amorphous SiO2 surface with F at an areal density of 4.1 atoms/nm², surface F atom (bonded to Si, and to Hf of the adsorbate; 0.5 Å below the adsorbate-free surface's top heavy atom) beside intact adsorbed HfCl4, surface coverage 0.69 nm⁻²
functional: r2SCAN ΔSCF on r2SCAN+rVV10 geometries
remark: its lab check passed, but had no case like this; one small patch, and a learned potential made the glass; the surface is metastable, as it has a lower form
EB(F 1s) (adsorbate-free surface E_vac = 0, calibrated to one experimental line): 693.78 eV

hydroxylated m-HfO2(-111) with terminal and bridging OH coverages of 2.3 and 2.3 nm⁻², F atom (in C5HF6O2; bonded to C; one of 6 alike) of reacted hexafluoroacetylacetone (enol) (split into C5HF6O2 (on Hf) and H (on O)), surface coverage 0.76 nm⁻²
functional: HSE06 ΔSCF on r2SCAN+rVV10 geometries
remark: its lab check passed, but had no case like this; other products may be lower
EB(F 1s) (adsorbate-free surface E_vac = 0, calibrated to one experimental line): 693.58 eV

bare α-Al2O3(0001), F atom (bonded to Al of the surface; one of 2 alike) of reacted SiF2 (split into Si (on O) and 2 × F (on Al)), coverage 0.73 per nm²
functional: HSE06 ΔSCF on r2SCAN+rVV10 geometries
remark: its lab check passed, but had no case like this; other products may be lower
EB(F 1s) (adsorbate-free surface E_vac = 0, calibrated to one experimental line): 688.82 eV